r2SCAN gives interstitial Ag atom in the vicinity of the a-Al2O3/a-InGaZn4O7 interface (d = 0.1 Å into a-InGaZn4O7 (interface 1), coordination 4 O for charge +3 and 4 O + 1 Zn for charge +1) (remark: one site in one model; shallow levels aren't counted; includes a wider rearrangement of the stack; the defect moves or rebonds away from this site; its depth differs with its charge) a stable charge state at the VBM of amorphous InGaZn4O7 of 2 e and a q at E_F = E_CBM of amorphous InGaZn4O7 of 1 e.
r2SCAN predicts that substitutional Zn on an Hf site near the amorphous HfO2/amorphous InGaZn4O7 interface (d = 1.1 Å from interface 2 into a-HfO2, local coordination 6 × O) (remark: one site in one model; shallow levels aren't counted) has a stable charge state at the VBM of amorphous InGaZn4O7 of 0.00 e and a q at E_F = E_CBM of amorphous InGaZn4O7 of -2 e.